Simulation summary

r²SCAN gives ordered SiTe$_{0.5}$Se$_{1.5}$ (Cm) a powder d$_{eff}$ of 3.38 pm/V, a max. d$_{SHG}$ (all polarizations parallel) of 5.42 pm/V and a nonlinear optical Miller delta δ$_M$ of 0.043 pm/V.
r²SCAN gives NaORb (P4/nmm) an energy above the convex hull of 0.0 meV/atom, a cohesive energy E$_c$ of 2.77 eV per atom and a crystallographic density D$_x$ of 3.88 g cm⁻³.
r²SCAN predicts that CsZn4As3 (cesium zinc arsenide) (#123) has an average phonon frequency ⟨ω⟩ of 121 cm-1, a Debye temperature from the mean lattice vibrational frequency of 232 K, a maximum phonon gap width Δω$_{max}$ of 10 cm-1, a ZPE of 22.5 meV/atom and a specific isochoric heat capacity c$_v$ at T = 298 K of 0.311 kJ/(kg K).
r²SCAN predicts that strontium mononitride (SrN) (C2/m) (calculated at 300 K) has a frequency ω at which the normalized cumulative κ$_L$ reaches 50% of 54 cm-1 and a frequency ω at which the normalized cumulative κ$_L$ reaches 90% of 132 cm-1.